Simulation summary

crystal & space group & theory & magnetic moment per atom [μB per atom] \\
\hline
PbFe$_2$Sr$_3$O$_9$ & P$\bar{3}$m1 & LAK & 0.53 \\